Simulation summary

Q: What does r2SCAN give for an In atom (bonded to 4 O; to 5 O without the defect; 2.42 Å from the defect) at an O vacancy (charge 0; the missing O was bonded to 3 In and 1 Ga; nearest metals Ga at 1.7 Å, In at 1.9 Å, In at 2.4 Å, In at 2.9 Å and In at 3.5 Å) in amorphous mixed oxide of indium, gallium and zinc in the atomic proportions 10:1:1 (remark: such values missed their lab check, which had only other elements; a learned potential made the glass)?
A: The quadrupole coupling constant C_Q of ¹¹⁵In is 223 MHz and the EFG asymmetry parameter η is 0.87.

Task: estimate the LAK on r2SCAN geometries result for an In atom (bonded to 6 O; 3.68 Å from the defect) at an O vacancy with one H 3.8 Å away (charge -1; as H on metal; the missing O was bonded to 3 In and 1 Zn; the metals nearest to the vacant site are Zn at 1.8 Å, In at 1.8 Å, In at 2.2 Å, Zn at 2.9 Å and In at 3.2 Å) in a-In-Zn-O (cation ratio In:Zn = 2:1) (remark: such values missed their lab check, which had only other elements; a learned potential made the glass; it may ionize in a larger cell; metals trap two of the electrons, and in HSE06 such forms are almost never as stable as charge +1).
Answer: quadrupole coupling constant C_Q of ¹¹⁵In 211 MHz

Q: What does r2SCAN with semicore states give for an In atom (bonded to 4 O at 2.03 to 2.10 Å) in a-In-Zn-O (cation ratio In:Zn = 1:5) (no defects, quench #6) (remark: such values missed their lab check, which had only other elements; a learned potential made the glass)?
A: The quadrupole coupling constant C_Q of ¹¹⁵In is 265 MHz.

Task: estimate the LAK on r2SCAN geometries result for an In atom (bonded to 6 O at 2.10 to 2.22 Å) in a-In-Ga-O (cation ratio In:Ga = 3:1) (no defects, quench #8) (remark: such values missed their lab check, which had only other elements; a learned potential made the glass).
Answer: quadrupole coupling constant C_Q of ¹¹⁵In 132 MHz

Q: What does LAK on r2SCAN geometries give for an In atom (bonded to 5 O; 3.20 Å from the defect) at an O vacancy holding two H (charge 0; as two H on metals; the missing O was bonded to 1 Ga and 3 Zn; nearest metals Zn at 1.9 Å, Zn at 2.0 Å, Zn at 2.5 Å, Ga at 3.2 Å and Zn at 3.3 Å) in amorphous mixed oxide of indium, gallium and zinc in the atomic proportions 2:1:3 (remark: such values missed their lab check, which had only other elements; a learned potential made the glass; the sign means little, as η is near 1)?
A: The quadrupole coupling constant C_Q of ¹¹⁵In is -126 MHz.

Task: estimate the HSE06 on r2SCAN geometries result for an In atom (bonded to 6 O; 3.80 Å from the defect) at interstitial H (charge +1; as a hydroxyl; nearest metals Zn at 2.3 Å, Ga at 2.4 Å, In at 2.6 Å, Ga at 3.0 Å and In at 3.0 Å) in amorphous mixed oxide of indium, gallium and zinc in the atomic proportions 3:2:1 (remark: such values missed their lab check, which had only other elements; a learned potential made the glass).
Answer: quadrupole coupling constant C_Q of ¹¹⁵In 373 MHz

Task: estimate the LAK on r2SCAN geometries result for an In atom (bonded to 6 O; to 5 O without the defect; 3.91 Å from the defect) at an O vacancy (charge +2; the missing O was bonded to 2 In and 1 Ga; nearest metals Ga at 2.2 Å, In at 2.5 Å, Ga at 2.5 Å, In at 2.9 Å and In at 3.5 Å) in amorphous In-Ga oxide (In:Ga = 1:2) (remark: such values missed their lab check, which had only other elements; a learned potential made the glass).
Answer: quadrupole coupling constant C_Q of ¹¹⁵In -108 MHz

Q: What does LAK on r2SCAN geometries give for an In atom (with a share of the trapped electrons; neighbours O at 2.10, 2.32, 2.35, 2.39 and 2.47 Å; nearest metal Zn at 2.72 Å; 2.86 Å from the defect) at interstitial H (charge -1; as a hydroxyl; nearest metals Zn at 2.6 Å, In at 2.7 Å, Ga at 2.8 Å, In at 2.9 Å and In at 2.9 Å) in amorphous mixed oxide of indium, gallium and zinc in the atomic proportions 5:1:6 (remark: such values missed their lab check, which had only other elements; a learned potential made the glass; it may ionize in a larger cell; metals trap two of the electrons, and in HSE06 such forms are almost never as stable as charge +1)?
A: The quadrupole coupling constant C_Q of ¹¹⁵In is -400 MHz and the EFG asymmetry parameter η is 0.07.